compound  symmetry  functional  remark  net magnetic moment μ [μ_B/atom]
F6Ga2Mn  C2/c  r2SCAN meta-GGA  -  0.00
FeS32Ti15  C2  r2SCAN meta-GGA  -  0.00
CoHfP  Pnma  DFT (PBEsol)  -  0.00
Ge2O7Sc2  P21/c  r2SCAN+rVV10  -  0.00
Ca2HfO4  Pbam  r2SCAN meta-GGA  -  0.00
La8V7WO32  P1  DFT (PBEsol)  the magnetic order is undecided  0.02
Ge3TeSe2  P3m1  r2SCAN+rVV10  -  0.00
Al2C2Hf3Ta  P3m1  r2SCAN+rVV10  -  0.00
Ge2RhTm3  Pnma  r2SCAN meta-GGA  4f moments left out; the magnetic order is undecided  0.05
hexagonal Gd2O2S  P-3m1  r2SCAN+rVV10  -  0.00
NTa3  R-3m  r2SCAN meta-GGA  -  0.00
Hg4S3Te  Pmn21  r2SCANh  -  0.00
As2HfNi4  P42/mnm  r2SCAN meta-GGA  the magnetic order is undecided  0.05
CaHf4N6  Cmcm  HSE06 hybrid DFT  -  0.00
AsBiCd2O6  Cmc21  r2SCAN+rVV10  -  0.00
Ba15ZnO4F24  Cm  r2SCAN meta-GGA  -  0.00
C3Ga2Ta5  R-3m  DFT (PBEsol)  -  0.00
MnNiP2  Pmc21  r2SCAN meta-GGA  -  0.00
Ba3SbP  P21/c  r2SCAN+rVV10  -  0.00
CoHf2Pd  Fm-3m  r2SCAN meta-GGA  the magnetic order is undecided  0.16
InO3Pr  P63cm  r2SCAN meta-GGA  4f moments left out  0.00
O2PrRb  R-3m  r2SCAN meta-GGA  4f moments left out  0.00
Bi3O36Ta13  P1  r2SCAN meta-GGA  -  0.00
Ga2MgN4Si  I-42m  optB86b-vdW  -  0.00